First-principles data

- Al3P2Sb (P3m1), silicon atom occupying a phosphorus lattice site (site 1 of 2), 1 in 18: DFT (r2SCAN) computed widest gap near the Fermi level 0.613 eV, computed gap between filled and empty levels 0.000 eV